First-principles data

According to r2SCAN+D3(BJ), the (11-20) surface of Rb2RhF6 in P-3m1 (8.8 Å film) has a maximum atom-resolved spin moment of 0.679 μB.

At the MACE-MPA-0 (machine-learned potential) level, C replacing N (CN) in Zr₄GaPN₂ in P6̄m2 (1/8 substitution) shows a substitutional energy of 1.46 eV.